Crystal	Symmetry	Theory	Principal EFG component V_zz at the Cu site [×10²¹ V/m²]	(V_xx − V_yy)/V_zz at the Cu site	Absolute value of eQV_zz/h at the copper nucleus [MHz]	Highest ν_NQR(Cu) [MHz]
La6CuTe5	C2/m	r2SCAN+rVV10	-2.31	0.18	12.3	6.18